ordered Mg0.5Zn0.5Se (P-4m2), Sn_Zn, alloy with an ordered atomic arrangement | HSE06 | distance between Sn and its nearest neighbor Se in the +1 charge state 2.67 Å | displacement of Sn from the lattice site in charge state +1 0.01 Å | distance between Sn and its nearest neighbor Se in the 0 charge state 2.81 Å | displacement of Sn from the lattice site in charge state 0 0.03 Å